Simulation summary

[SOGGA] GaIn4As3Sb2 [R3m, #160], (11-20) in-plane biaxial strain of +1.5%: volume = 30 Å³/atom
[HSE06 hybrid DFT] Mg4AsPN6 [Cm, #8]: calculated band gap = 4.5 eV
[DFT (PBEsol)] FeCeGe3 [I4mm, #107], uniaxial strain ∥ [001]: +2%, transverse dimensions constant: energy relative to the unstrained cell = 3.746 meV/atom, uniaxial stress, positive in tension = 3.464 GPa
[DFT (PBEsol)] As2Te2Se [Immm, #71]: bulk modulus = 50 GPa